Simulation summary

Within PBE0-D3(BJ)//ωB97X-D3(BJ), the gas-phase dissociative electron attachment e⁻ + C2F5Br → CF2Br + CF3⁻ (parent molecule: bromopentafluoroethane) (remark: not checked against measurements) is found to have a 0 K thermochemical limit for the reaction of 2.18 eV. single Ti atom on freestanding monolayer 1H-MoSe2 with an O_Se substitutional defect in the upper face was studied in HSE06+rVV10 on r2SCAN+rVV10 geometries (remark: not checked against measurements; assumes that the spin changes freely), where its penetration barrier through the sheet from the most stable site equals 1.60 eV.